gaseous ScCl3, name: scandium trichloride by ωB97X-D3(BJ) → Sc–Cl interatomic distance (central atom to ligand) 2.268 Å, chlorine–scandium–chlorine angle 120 °
gaseous ScCl2I by PBE0-D3(BJ) → R(Sc-Cl), central atom-ligand 2.264 Å, R(Sc-I), central atom-ligand 2.646 Å, IAO charge on the central Sc 1.25 e, atoms-in-molecules (AIM) charge of the central Sc atom 1.95 e
homogeneous gas reaction in which ScCl3 and Al(C2H5)3 swap ligands to yield Sc(C2H5)Cl2 and Al(C2H5)2Cl by ωB97X-D3(BJ) → R_Sc–Cl (reacting bond in reactant 1) 2.27 Å, Sc-Cl Mayer BO (reacting bond, reactant 1) 1.09, q_Hirshfeld(Sc) in the first reactant 0.70 e, length of the reacting Al–C bond in the second reactant 1.96 Å, BO_Mayer(Al–C) of the reacting bond in reactant 2 1.03, q(Al) (Hirshfeld, second reactant) 0.57 e
the gas-phase protolysis ScCl3 + CH3CH(CH3)OH → Sc(CH3CH(CH3)O)Cl2 + HCl by ωB97X-D3(BJ) → R_Sc–Cl (reacting bond in reactant 1) 2.27 Å, Sc-Cl Mayer BO (reacting bond, reactant 1) 1.09, q_Hirshfeld(Sc) in the first reactant 0.70 e, length of the reacting H–O bond in the second reactant 0.96 Å, BO_Mayer(H–O) of the reacting bond in reactant 2 0.98
protolytic elimination of HCl from ScCl3 + CH3OH to form Sc(CH3O)Cl2 in the gas phase by ωB97X-D3(BJ) → R_Sc–Cl (reacting bond in reactant 1) 2.27 Å, Sc-Cl Mayer BO (reacting bond, reactant 1) 1.09, q_Hirshfeld(Sc) in the first reactant 0.70 e, length of the reacting H–O bond in the second reactant 0.96 Å, BO_Mayer(H–O) of the reacting bond in reactant 2 0.98
gaseous ScCl by PBE0-D3(BJ) (remark: a ground state's spin is unsure) → R(Sc-Cl), central atom-ligand 2.251 Å, IAO charge on the central Sc 0.44 e, atoms-in-molecules (AIM) charge of the central Sc atom 0.71 e
homogeneous gas reaction in which ScBr3 and SiH2Cl2 swap ligands to yield ScBr2Cl and SiH2BrCl by ωB97X-D3(BJ) → new Sc–Cl bond length in the first product 2.26 Å, Mayer bond order (MBO) of the newly formed Sc–Cl bond in the first product 1.11, Hirshfeld atomic charge of scandium in product 1 0.63 e, d(Si–Br) of the new bond in the second product 2.20 Å, Mayer bond order of the new Si-Br bond in the second product 1.18, net charge on Si in the second product from Hirshfeld population analysis 0.33 e
transition structure for forming ScCl2 and CH3Cl from ScCl3 and CH3 by gas-phase abstraction, doublet-state reaction by ωB97X-D3(BJ) → length of the Sc-Cl bond being cleaved 2.33 Å, MBO(Sc–Cl) for the breaking bond 0.88, incipient C–Cl bond distance 2.11 Å, MBO(C···Cl) for the bond being formed 0.49
activated complex of the gas-phase reaction in which Si2H6 silylates ScCl3 to yield Sc(SiH3)Cl2 and SiH3Cl, singlet reaction channel by ωB97X-D3(BJ) → length of the Sc-Cl bond being cleaved 2.45 Å, MBO(Sc–Cl) for the breaking bond 0.54, Si–Si distance of the bond being broken 2.67 Å, breaking Si···Si Mayer bond order 0.50, incipient Sc–Si bond distance 2.59 Å, MBO(Sc···Si) for the bond being formed 0.63
the reactant complex of the gas-phase protolysis ScCl3 + H2O2 → Sc(OOH)Cl2 + HCl, singlet by ωB97X-D3(BJ) → scandium–chlorine distance for the bond that the reaction cleaves 2.32 Å, Mayer bond order of the Sc–Cl bond broken in the reaction 0.93, hydrogen–oxygen distance for the bond that the reaction cleaves 0.99 Å, Mayer bond order of the H–O bond broken in the reaction 0.92, Sc-O internuclear distance for the bond formed in going from reactants to products 2.18 Å, scandium-oxygen bond order from Mayer analysis for the bond that the reaction forms 0.37
ligand-exchange intermediate for ScCl3(g) + AlI3(g) → ScCl2I(g) + AlClI2(g), S = 0, new bonds formed and old bonds not yet broken by ωB97X-D3(BJ) → scandium–chlorine distance for the bond that the reaction cleaves 2.45 Å, Mayer bond order of the Sc–Cl bond broken in the reaction 0.62, aluminum–iodine distance for the bond that the reaction cleaves 2.61 Å, Mayer bond order of the Al–I bond broken in the reaction 0.68, Sc-I internuclear distance for the bond formed in going from reactants to products 2.76 Å, scandium-iodine bond order from Mayer analysis for the bond that the reaction forms 0.73
gaseous ScCl2(NHtBu) by PBE0-D3(BJ) → R(Sc-Cl), central atom-ligand 2.308 Å, R(Sc-N), central atom-ligand 1.938 Å, IAO charge on the central Sc 1.31 e, atoms-in-molecules (AIM) charge of the central Sc atom 1.99 e
reactant complex (RC) of the protolysis ScCl3(g) + HCOOH(g) → Sc(HCOO)Cl2(g) + HCl(g), multiplicity: singlet by ωB97X-D3(BJ) → scandium–chlorine distance for the bond that the reaction cleaves 2.36 Å, Mayer bond order of the Sc–Cl bond broken in the reaction 0.83, hydrogen–oxygen distance for the bond that the reaction cleaves 1.00 Å, Mayer bond order of the H–O bond broken in the reaction 0.85, Sc-O internuclear distance for the bond formed in going from reactants to products 2.11 Å, scandium-oxygen bond order from Mayer analysis for the bond that the reaction forms 0.36
an intermediate of the gas-phase ligand exchange ScCl3 + AlH3 → ScHCl2 + AlH2Cl, singlet, with both the old and the new bonds by ωB97X-D3(BJ) → scandium–chlorine distance for the bond that the reaction cleaves 2.42 Å, Mayer bond order of the Sc–Cl bond broken in the reaction 0.64, aluminum–hydrogen distance for the bond that the reaction cleaves 1.70 Å, Mayer bond order of the Al–H bond broken in the reaction 0.48, Sc-H internuclear distance for the bond formed in going from reactants to products 1.94 Å, scandium-hydrogen bond order from Mayer analysis for the bond that the reaction forms 0.48
ligand-exchange intermediate for ScCl3(g) + SiH2Cl2(g) → ScHCl2(g) + SiHCl3(g), S = 0, new bonds formed and old bonds not yet broken by ωB97X-D3(BJ) → scandium–chlorine distance for the bond that the reaction cleaves 2.54 Å, Mayer bond order of the Sc–Cl bond broken in the reaction 0.48, silicon–hydrogen distance for the bond that the reaction cleaves 1.57 Å, Mayer bond order of the Si–H bond broken in the reaction 0.66, Sc-H internuclear distance for the bond formed in going from reactants to products 2.01 Å, scandium-hydrogen bond order from Mayer analysis for the bond that the reaction forms 0.26
gas-phase silylation reaction ScCl3 + SiHCl3 → Sc(SiCl3)Cl2 + HCl by ωB97X-D3(BJ) → R_Sc–Cl (reacting bond in reactant 1) 2.27 Å, Sc-Cl Mayer BO (reacting bond, reactant 1) 1.09, q_Hirshfeld(Sc) in the first reactant 0.70 e, length of the reacting H–Si bond in the second reactant 1.47 Å, BO_Mayer(H–Si) of the reacting bond in reactant 2 0.94
vapor-phase SiF2 insertion into a bond of ScCl3 producing Sc(SiClF2)Cl2 by ωB97X-D3(BJ) (remark: the bond is only partly broken in the product) → interatomic distance of the former Sc–Cl bond in the product 2.45 Å, Sc–Cl Mayer bond order in the product (broken bond) 0.62, newly formed Sc–Si bond distance in the product 2.63 Å, Mayer bond order (MBO) of the newly formed Sc–Si bond in the product 0.74, newly formed Si–Cl bond distance in the product 2.35 Å, Mayer bond order (MBO) of the newly formed Si–Cl bond in the product 0.62